Calculated properties

According to transition-state theory on r2SCAN+rVV10, the reaction Mo(CO)6 → Mo(CO)5* + CO* at a full inhibitor layer of butylphosphonic acid (bound by BuPO3H2 → PC4H10O3* + ½ H2; 5.6 per nm²) on TiN(100) (clean surface) (1.78 nm² periodic slab, gas held at 10 Pa) (remark: not checked against measurements; a surface atom is drawn up, over an unknown barrier; from a constrained structure, not a true saddle; its electronic state is in doubt; with estimated vibrations) has a log10 of the prefactor of the reaction from the adsorbed state in s⁻¹ (250 °C) of 10.6 and a log10 of the rate constant of the reaction from the adsorbed state in s⁻¹ (250 °C) of -73.0.
According to transition-state theory on r2SCAN+rVV10, the reaction Co(CO)3(NO) → Co(CO)3(NO)* (between the inhibitors) at a full inhibitor layer of (dimethylamino)trimethylsilane (bound by SiMe3(NMe2) → SiC5H14N* + ½ H2; 1.9 per nm²) on clean Ru(0001) (1.57 nm² periodic slab, gas held at 10 Pa) (remark: not checked against measurements; from a constrained structure, not a true saddle; the inhibitors move aside, over an unknown barrier; the top may be a constrained point on the way into the layer; with estimated vibrations) has a log10 of the prefactor of the reaction from the adsorbed state in s⁻¹ (250 °C) of 12.1 and a log10 of the rate constant of the reaction from the adsorbed state in s⁻¹ (250 °C) of 5.2.